First-principles data

- a-Sn-Zn-O with an Sn:Zn atomic ratio of 1:2: HSE (remark: a learned potential made the glass; not checked against measurements) Sn weight in the lowest unoccupied state 21 %, Zn weight in the lowest unoccupied state 29 %, O weight in the lowest unoccupied state 50 %
- amorphous SnO2: HSE (remark: a learned potential made the glass; not checked against measurements) Sn weight in the lowest unoccupied state 44 %, O weight in the lowest unoccupied state 56 %